Computed values

Crystal, Space group, Case, Theory, Result
murdochite-type MnNi6O8, -, "gap: own, wavelength: 589, thickness: 200", r²SCAN+U, theoretical height of the onset of absorption above the band gap 0.39 eV; theoretical Kane energy of the transition across the least direct gap 0.57 eV; refractive index at 589 nm 2.51; birefringence at 589 nm 0.017
Al2SiTe, I-42d, -, "an independent-particle absorption spectrum (r²SCAN+rVV10, shifted to HSE06's gap)", theoretical height of the onset of absorption above the band gap 0.95 eV; birefringence at 589 nm 0.009; refractive index at 589 nm 3.50
PtMnTeO6, P-31c, "gap: HSE06, wavelength: 589, thickness: 200", "an independent-particle absorption spectrum (r²SCAN+U, shifted to HSE06's gap)", theoretical height of the onset of absorption above the band gap 0.05 eV; refractive index at 589 nm 2.34; birefringence at 589 nm 0.241
YKGeS4, P2_1, -, "an independent-particle absorption spectrum (r²SCAN, shifted to HSE06's gap)", theoretical height of the onset of absorption above the band gap 0.17 eV; birefringence at 589 nm 0.127; refractive index at 589 nm 2.26
CsAs2Te4, P1, -, "an independent-particle absorption spectrum (r²SCAN+rVV10, shifted to HSE06's gap)", theoretical height of the onset of absorption above the band gap 0.33 eV; birefringence at 589 nm 0.679; refractive index at 589 nm 3.90
LuZn3P3, P63/mmc, "gap: HSE06, wavelength: 589, thickness: 500", "an independent-particle absorption spectrum (r²SCAN, shifted to HSE06's gap)", theoretical height of the onset of absorption above the band gap 1.30 eV; refractive index at 589 nm 3.84; birefringence at 589 nm 0.022
Sc2Mo3O12, Pbcn, -, "an independent-particle absorption spectrum (r²SCAN, shifted to HSE06's gap)", theoretical height of the onset of absorption above the band gap 0.12 eV; birefringence at 589 nm 0.011; refractive index at 589 nm 1.90
Ba3ZnTiWO9, P3m1, "gap: own, wavelength: 589, thickness: 500", r2SCAN meta-GGA, theoretical height of the onset of absorption above the band gap 0.27 eV; theoretical Kane energy of the transition across the least direct gap 0.00 eV; refractive index at 589 nm 2.23; birefringence at 589 nm 0.038